BaLaZnIn3 in P3m1 was studied in DFT (r2SCAN) (remark: doubtful: the cell and its end members may not have kept one structure), where its energy of mixing from BaLaZn4 and BaLaIn4 in the P6/mmm structure equals -62.39 meV/atom.